compound & space group & functional & density of states N(E) averaged over approximately E$_{F}$ ± 0.4 eV [states/eV per atom] \\
\hline
TiMoCu & P4/nmm, tetragonal & r2SCAN+SOC & 0.523 \\
D019 Ti3Sn & P63/mmc & rSCAN & 1.119 \\